Q: What does PBE0-D3(BJ) give for gaseous GaEt3(SMe2)?
A: The molecular dipole moment is 3.38 D, the orbital energy of the HOMO is -6.32 eV, the theoretical HOMO-LUMO energy gap is 5.97 eV, the zero point energy is 713.0 kJ mol⁻¹, the S°_298 is 560 J/(mol K) and the harmonic IR peak position of the most intense band is 3019 cm^-1.

Task: estimate the DFT (PBEsol) result for Fe on Ta's site in Ta [Im-3m] (remark: it's magnetic in only some functionals).
Answer: μ_Fe of the defect atom (local, > 0 if aligned with the cell moment) 0.00 Bohr magnetons